First-principles data

Ba₄Nb₁₀O₂₅ in I-4, #82 by r2SCAN -> net moment 0.00 μB/atom
Na₂MgTiS₄ in Pc, #7 by r2SCAN -> energy of formation -1.49 eV/atom
CrB-type CaSi in Cmcm, #63 by r2SCAN+rVV10, for the best-conducting or the mean polarisation -> energy of the lowest plasmon for the best-conducting or the mean polarisation 13.08 eV
Zr₂NSe in P6₃/mmc, #194 by PBEsol -> phonon-limited resistivity at 300 K along the best direction 18.55 μΩ cm, ratio of the highest to the lowest resistivity by direction 1.63, phonon-limited resistivity at 77 K by Ziman's formula 2.33 μΩ cm, rise of the phonon-limited resistivity with temperature at 300 K 0.40 % per K, Drude lifetime of the electrons at 300 K 9.4 fs, plasma energy in PBEsol 4.95 eV